Compound & System & Functional & Remark & 0 K thermochemical threshold energy [eV] \\
\hline
the gas-phase dissociative ionization e⁻ + ZrF4(PH3) → ZrF3(PH3)⁺ + F + 2 e⁻ & - & CCSD(T)//ωB97X-D3(BJ) & not checked against measurements & 12.96 \\
gas-phase dissociative electron attachment e⁻ + Hf(NMe2)3(OAc) → Hf(NMe2)2(OAc)⁻ + NMe2 & - & B2GP-PLYP-D3(BJ)//ωB97X-D3(BJ) & not checked against measurements & 3.89 \\
gas-phase dissociative electron attachment e⁻ + V(NtBu)F3 → V(NtBu)F2 + F⁻ & - & ωB97M-V//ωB97X-D3(BJ) & not checked against measurements; the double hybrid and the other functionals disagree & 1.55 \\
gas-phase dissociative ionization e⁻ + S(NMe2)2 → S(NMe2) + NMe2⁺ (rearranged) + 2 e⁻ & - & r2SCAN-D4//ωB97X-D3(BJ) & not checked against measurements & 7.77 \\
gas-phase dissociative ionization e⁻ + ScCl2(NEt2) → ScCl(NEt2) + Cl⁺ + 2 e⁻ & - & PBE0-D3(BJ)//ωB97X-D3(BJ) & not checked against measurements & 18.23 \\
EI fragmentation Co(CF3)(CO)3 + e⁻ → [CO]⁺ + Co(CF3)(CO)2 + 2e⁻ (gas phase) & - & ωB97M-V//ωB97X-D3(BJ) & not checked against measurements; a ground state's spin is unsure & 15.03 \\
reaction WOCl4(thf)(g) + e⁻ → WOCl4⁻(g) + THF(g) & thf: tetrahydrofuran & r2SCAN-D4//ωB97X-D3(BJ) & not checked against measurements & -2.53 \\
gas-phase ion-pair formation e⁻ + CoCp(CO)(NCMe) → CoCp(CO)⁻ + MeCN⁺ + e⁻ & NCMe: acetonitrile & r2SCAN-D4//ωB97X-D3(BJ) & not checked against measurements; the double hybrid and the other functionals disagree; a ground state's spin is unsure & 11.51 \\
gas-phase dissociative electron attachment e⁻ + P(NH2)(NHtBu)2 → P(NHtBu)2 + NH2⁻ & - & B2GP-PLYP-D3(BJ)//ωB97X-D3(BJ) & not checked against measurements & 2.70 \\
the gas-phase ion-pair formation e⁻ + Co(CO)(NO)(PMe3) → Co(CO)(NO)⁻ + PMe3⁺ + e⁻ & - & B2GP-PLYP-D3(BJ)//ωB97X-D3(BJ) & not checked against measurements & 8.13 \\
the gas-phase dissociative ionization e⁻ + Cu(acac)(py) → Cu(py)⁺ + acac + 2 e⁻ & acac: acetylacetonato, py: pyridine & r2SCAN-D4//ωB97X-D3(BJ) & not checked against measurements & 9.86 \\
gas-phase dissociative electron attachment e⁻ + SnF(hmds) → Sn(hmds) + F⁻ & hmds: bis(trimethylsilyl)amido & ωB97M-V//ωB97X-D3(BJ) & not checked against measurements & 1.94 \\
the gas-phase dissociative electron attachment e⁻ + C2F5CH2OH → C2F5⁻ + CH2OH & parent molecule: 2,2,3,3,3-pentafluoro-1-propanol & CCSD(T)//ωB97X-D3(BJ) & not checked against measurements & 2.07 \\
gas-phase dissociative ionization e⁻ + Cu(nacnac)(CNMe) → Cu(nacnac)⁺ + CNMe + 2 e⁻ & CNMe: methyl isocyanide, nacnac: N,N'-dimethyl-2,4-pentanediiminato & r2SCAN-D4//ωB97X-D3(BJ) & not checked against measurements & 8.50 \\
gas-phase dissociative ionization e⁻ + Co(acac)(CO) → Co(CO) + acac⁺ (rearranged) + 2 e⁻ & acac: acetylacetonato & PBE0-D3(BJ)//ωB97X-D3(BJ) & not checked against measurements & 12.90 \\
the gas-phase dissociative ionization e⁻ + MoO2(NH2)(iPr-amd) → MoO(NH2)(iPr-amd) + O⁺ + 2 e⁻ & iPr-amd: N,N'-diisopropylacetamidinato & ωB97M-V//ωB97X-D3(BJ) & not checked against measurements & 19.23 \\
the gas-phase dissociative ionization e⁻ + MnCp(CO)2(CNMe) → MnCp(CO)(CNMe)⁺ + CO + 2 e⁻ & CNMe: methyl isocyanide & ωB97M-V//ωB97X-D3(BJ) & far from the other functionals; a ground state's spin is unsure & 7.26 \\
reaction V(NCO)4(g) + e⁻ → V(NCO)3(g) + NCO⁻(g) & - & PBE0-D3(BJ)//ωB97X-D3(BJ) & not checked against measurements; a structure keeps a stray imaginary mode & -0.12 \\
gas-phase dissociative electron attachment e⁻ + NbCl5(OMe2) → NbCl4(OMe2) + Cl⁻ & - & B2GP-PLYP-D3(BJ)//ωB97X-D3(BJ) & not checked against measurements & -0.52 \\
EI fragmentation SnCl4(NH3) + e⁻ → [NH3]⁺ + SnCl4 + 2e⁻ (gas phase) & - & CCSD(T)//ωB97X-D3(BJ) & not checked against measurements & 10.73 \\
gas-phase dissociative ionization e⁻ + SeMe(tBu) → Se(tBu)⁺ + CH3 + 2 e⁻ & - & CCSD(T)//ωB97X-D3(BJ) & not checked against measurements & 11.08 \\
gas-phase dissociative ionization e⁻ + RhCp(vtms) → RhCp⁺ + SiMe3(vinyl) + 2 e⁻ & vtms: vinyltrimethylsilane & B2GP-PLYP-D3(BJ)//ωB97X-D3(BJ) & not checked against measurements & 9.12 \\
gas-phase dissociative ionization e⁻ + GeMe3(NSi2H6) → GeMe3 + NSi2H6⁺ (rearranged) + 2 e⁻ & - & CCSD(T)//ωB97X-D3(BJ) & not checked against measurements & 10.07 \\
electron-induced ion-pair dissociation of gaseous Pt(CO)3(PH3) into PH3⁺ and Pt(CO)3⁻ & - & CCSD(T)//ωB97X-D3(BJ) & not checked against measurements & 9.24 \\